Task: estimate the PBEsol result for Sr2AuZn in Amm2.
Answer: formation energy from the elements -0.47 eV/atom

Task: estimate the SevenNet-0+D3(BJ) (machine-learned potential) result for HfZrS4 in P2/m (under uniaxial strain of -3% in the [010] direction, other dimensions fixed).
Answer: softest optical mode frequency at q = 0 (negative if unstable) 30.01 cm⁻¹

Task: estimate the r²SCAN result for AlB3N4 in P-43m (under 4 GPa pressure).
Answer: softest optical mode frequency at q = 0 (negative if unstable) 474.3 cm⁻¹, orientation-averaged phonon thermal conductivity at 300 K 150.6 W/(m·K) and mean κ_lat of the monoisotopic crystal at T = 300 K 159.8 W/(m·K)

Q: What does PET-OMat-S (machine-learned potential) give for Ni3PdSi8 in Pm-3m?
A: The compression modulus is 138 GPa.